D019 WIr3 (space group P63/mmc); LDA; theoretical E_gap: 0.00 eV